Computed values

Compound & Space group & Case & Theory & Result \\
\hline
(0 0 1) ZrTiSi surface & I4/mmm & 22.0 Å thick film & DFT (r2SCAN) & surface energy 1.83 J/m² \\
RhPtNiGa & F-43m & Mn-on-Pt substitution (Mn$_{\mathrm{Pt}}$), sublattice concentration 1/8 & DFT (r2SCAN) & density of states within about 0.4 eV of the Fermi level 0.629 states/eV per atom; spin polarisation near the Fermi level -57.06 %; net spin moment of the cell 12.6 μB; largest spin moment on one atom 3.732 μB \\
Y$_{3}$TaO$_{7}$ & Cmcm & Hf-on-Ta substitution (Hf$_{\mathrm{Ta}}$), sublattice concentration 1/4 & DFT (r2SCAN) & lattice constant a 7.392 Å; lattice constant b 10.54 Å; lattice constant c 7.476 Å; mean distance from the doped site to its 6 nearest neighbours 2.067 Å; change in volume per atom 0.419 % \\
Nb$_{3}$V$_{2}$CN$_{4}$ & P3m1 & - & DFT (r2SCAN) & density of states within about 0.4 eV of the Fermi level 0.381 states/eV per atom \\